Simulation summary

| compound | symmetry | system | functional | remark | result |
|---|---|---|---|---|---|
| gallium mononitride (GaN) | - | nearest-neighbor Al_Ga–B_Ga pair, charge +1, spin 1/2, about Cs symmetry, nucleus: Ga with 4 N at 1.93 to 1.95 Å, 1.94 Å from the atom with the most spin, mean of 2 alike | DFT-HSE06 | - | ⁶⁹Ga quadrupolar coupling constant C_Q 13.0 MHz; electric field gradient asymmetry parameter 0.09; Voronoi spin population of the atom -0.005 electrons; integrated s spin density inside the atomic PAW sphere -0.006 electrons; spin-up minus spin-down p occupation in the atom's PAW sphere -0.011 electrons; d contribution to the site's PAW-sphere spin magnetisation 0.009 electrons |
| monoclinic gallium sesquioxide | - | point defect Ag_Ga, charge 0, spin 1, on the Ga site with 6 O at a mean 2.00 Å, about Cs symmetry, nucleus: Ga with 4 O at 1.83 to 1.86 Å, 3.36 Å from the atom with the most spin, mean of 2 alike | PBEsol on HSE06 geometries | - | ⁶⁹Ga quadrupolar coupling constant C_Q 13.0 MHz; Voronoi spin population of the atom 0.003 electrons |
| alpha-Al2O3 | R-3c | F on O's site next to Ga on Al's site, charge 0, spin 1/2, about C1 symmetry, nucleus: Ga with 5 O at 1.93 to 2.25 Å, part of the defect and with the most spin | r²SCAN on HSE06 geometries | this charge is never the stable one | ⁶⁹Ga quadrupolar coupling constant C_Q 16.8 MHz; Voronoi spin population of the atom 0.479 electrons |
| rutile SnO2 | P42/mnm | Ga on Sn's site next to a vacancy of O, charge +2, spin 1/2, about Cs symmetry, nucleus: Ga with 5 O at 1.84 to 2.19 Å, part of the defect, 2.19 Å from the atom with the most spin | DFT-HSE06 | - | ⁶⁹Ga quadrupolar coupling constant C_Q 38.3 MHz; electric field gradient asymmetry parameter 0.34; Voronoi spin population of the atom -0.008 electrons; integrated s spin density inside the atomic PAW sphere -0.002 electrons; spin-up minus spin-down p occupation in the atom's PAW sphere -0.005 electrons; d contribution to the site's PAW-sphere spin magnetisation -0.002 electrons |